Simulation summary

crystal; case; theory; remark; stable charge state at the VBM of amorphous HfO2 [e]; q(EF = E_CBM), a-HfO2 [e]
near-interfacial V_O defect with one H atom added, a-HfO2 on a-SiO2, model #2; z = 1.0 Å into amorphous HfO2, with z = 0 at interface 1; r2SCAN; "one site in one model; shallow levels aren't counted; the passivant doesn't stay bonded at the defect; a nearby site is lower; a lower state of another sort isn't counted; its depth differs with its charge"; 3; 1